Simulation summary

Pb₂Sn₈Se₅Te₅ in Cm, No. 8 by PET-MAD-S 1.6 (machine-learned potential) → lowest q = 0 optical phonon frequency ν_opt (minus sign if imaginary) 21.83 cm^-1